compound, system, functional, remark, result
product complex (PC) for the silylation Al(C2H5)3(g) + Si2H6(g) → Al(C2H5)2(SiH3)(g) + SiH3CH2CH3(g), singlet, ωB97X-D3(BJ), -, S − S(separated reactants) at 298 K and 1 bar -155.7 J/(mol K); aluminum–silicon interatomic distance for the additional bond joining the reactants 3.10 Å; MBO(Al–Si) for the additional bond between reactants 1 and 2 0.16; aluminum–hydrogen interatomic distance for the additional bond joining the reactants 1.96 Å; MBO(Al–H) for the additional bond between reactants 1 and 2 0.20; Hirshfeld fragment charge (first reactant) -0.01 e
reaction Ru(dmbd)(CO)* → Ru(dmbd)* + CO* on Ru(0001), "dmbd: 2,3-dimethylbutadiene", harmonic transition-state theory on r²SCAN+rVV10//rev-vdW-DF2, the same calculation in rev-vdW-DF2 missed its lab check on barriers, "log10 of the forward rate coefficient in s⁻¹ at 200 °C 8.8; log10 of the forward rate coefficient in s⁻¹ at 300 °C 9.6; log10 of the forward rate coefficient in s⁻¹ at 400 °C 10.2; lg(k_rev/s⁻¹) at 300 °C, site-normalised, unit coverages 9.2"
gas-phase dissociation Mo(NtBu)2(NH2)⁺ → Mo(NtBu)(NH2) + NtBu⁺ (rearranged), -, ωB97M-V//ωB97X-D3(BJ), not checked against measurements, 0 K dissociation energy 3.93 eV
clean Si0.5Ge0.5(001)-2×1, "band of the bend of SiH bonded to two Ge and Si (2 modes per cell) at the reacting site after the step SiH4(g) → SiH3* + H* (at the two atoms of one dimer (bare Si and bare Si)), 2.5 nm² cell", rev-vdW-DF2, the product may have lower forms, intensity-weighted ⟨ν̃_harm⟩ 580 cm^-1